Simulation summary

crystal	space group	system	method	remark	E_f(ε) − E_f(0) for charge state q = -2 with E_F at the VBM, biaxial strain ε = +2% in the (001) plane, most favorable orientation [meV]
zinc-blende gallium(III) arsenide	F-43m, cubic	Si substituting for As neighboring an As vacancy, charge-state-specific ground-state geometry	HSE06	the pair may not be bound; a charge isn't stable at this strain	-222